At the r2SCAN level, lithium substituting for zinc (site 2 of 4) in Cd$_{2}$Zn$_{4}$STe$_{5}$ in P1 (substitution level 1/8) shows a calculated largest gap near E$_{F}$ of 1.458 eV and a calculated HOMO-LUMO energy gap ΔE$_{HL}$ of 0.000 eV.
According to r2SCAN, nickel substituting for aluminum in ZnAl$_{2}$O$_{4}$ spinel (substitution level 1/16) has a calculated largest gap near E$_{F}$ of 1.842 eV.
According to HISS, Cd substituting for Mg in Mg2C3 in C2/m (1 in 24) (remark: doubtful: the cell isn't fully relaxed) has a calculated largest gap near E$_{F}$ of 2.693 eV and a calculated HOMO-LUMO energy gap ΔE$_{HL}$ of 2.693 eV.
According to r2SCAN, the neutral sulfur self-interstitial in γ-CaSO$_{4}$ in P6$_{4}$22 (supercell size: 54 atoms) (remark: doubtful: the cell isn't fully relaxed) has a calculated largest gap near E$_{F}$ of 3.483 eV and a calculated HOMO-LUMO energy gap ΔE$_{HL}$ of 3.483 eV.
At the HSE06 level, antimony substituting for tin in MgSnF$_{6}$ in R$\bar{3}$ (substitution level 1/4) shows a calculated largest gap near E$_{F}$ of 4.460 eV, a calculated HOMO-LUMO energy gap ΔE$_{HL}$ of 1.494 eV and a M$_{tot}$ per cell of 1 μB.
At the r2SCAN+D3(BJ) level, carbon substituting for selenium (3-fold site) in paraguanajuatite (Bi$_{2}$Se$_{3}$) (with 16.7% carbon) shows a calculated largest gap near E$_{F}$ of 0.386 eV and a calculated HOMO-LUMO energy gap ΔE$_{HL}$ of 0.038 eV. As measured, undoped Bi2Se3 (tetradymite, R-3m) has a band gap of 0.27 eV (298 K).
At the DSH level, Mg$_{2}$GeSi$_{2}$O$_{8}$ in C2/m shows a calculated largest gap near E$_{F}$ of 7.274 eV and a calculated HOMO-LUMO energy gap ΔE$_{HL}$ of 7.274 eV.
At the HSE06 level, strontium substituting for magnesium in MgB$_{4}$ in Pnma (substitution level 1/8) shows a calculated largest gap near E$_{F}$ of 0.645 eV and a calculated HOMO-LUMO energy gap ΔE$_{HL}$ of 0.645 eV.